HISS run on C_O with added H near the a-SiO₂/a-InGaZnO₄ interface, 6.4 Å into the a-InGaZnO₄ from interface 2 (remark: one site in one model; a metastable level in HSE06; includes a wider rearrangement of the stack; an unsure charge correction; its depth differs with its charge; the same calculation in HSE06 missed its lab check) finished: defect level (+4/+3) above EV of a-InGaZnO₄ = 1.84 eV
HSE06 run on O vacancy next to 2 substitutional N on 2 neighboring O sites, near the interface of amorphous Al₂O₃ on amorphous InGaZnO₄, 0.6 Å into the a-Al₂O₃ from interface 1 (remark: one site in one model; involves a charge at which two N have bonded as N2 or its anion; includes a wider rearrangement of the stack; an unsure charge correction; this method missed its lab check) finished: defect level (+6/0) above EV of a-InGaZnO₄ = 2.39 eV